Simulation summary

crystal & case & functional & remark & result \\
\hline
bare (110)-oriented RuAl surface & ordered monolayer of the thiol C11H25NS (R-SH → RS* + ½ H2, R = 11-aminoundecyl), coverage 3.19 molecules nm⁻², 2 per surface cell & r²SCAN+rVV10 on rev-vdW-DF2 geometries & not checked against measurements; r2SCAN+rVV10's magnetism here may be an artefact & reaction energy per molecule (from the uncoated surface and the gas, negative if favourable) -3.19 eV; work function of the uncoated surface 4.82 eV \\
bare (111)-oriented aluminum surface & ordered monolayer of the thiol C12H23F3S (R-SH → RS* + ½ H2, R = 12,12,12-trifluorododecyl), coverage 3.63 molecules nm⁻², 1 per surface cell & r²SCAN+rVV10 on rev-vdW-DF2 geometries & not checked against measurements; a thicker slab binds a little more weakly & reaction energy per molecule (from the uncoated surface and the gas, negative if favourable) -2.24 eV \\
bare (111)-oriented platinum surface & ordered monolayer of the carboxylic acid C3H6O2 (R-COOH → RCOO* + ½ H2, R = ethyl), coverage 5 molecules nm⁻², 1 per surface cell & BEEF-vdW on rev-vdW-DF2 geometries & not checked against measurements & reaction energy per molecule (from the uncoated surface and the gas, negative if favourable) -0.04 eV; work function of the uncoated surface 5.92 eV \\
Ta-terminated (0001) face of θ-TaN & ordered monolayer of the thiol C12H26S (R-SH → RS* + ½ H2, R = dodecyl), coverage 3.84 molecules nm⁻², 2 per surface cell & BEEF-vdW on rev-vdW-DF2 geometries & not checked against measurements; the uncoated surface has a lower, rebuilt form & reaction energy per molecule (from the uncoated surface and the gas, negative if favourable) -3.25 eV \\